With r²SCAN+rVV10, we obtain for the band of the symmetric C-H stretch of CH3 bonded to C (one mode per cell) at the reacting site after the step Hf-O-H* + ZnEt2 → Hf-O-ZnEt* + C2H6 (earlier: HfCl4 binds at O-H and loses Cl as HCl, then H2O replaces the grafted group's Cl with OH, releasing HCl (three times)) on SiO2(101) (α-cristobalite, 4.9 single silanols/nm²) (1.6 nm² cell) (remark: the product may have lower forms) a mean length of the stretching bonds of 1.097 Å and a Cartesian force constant between the bond's two atoms (along the bond) of 28.6 eV/Å².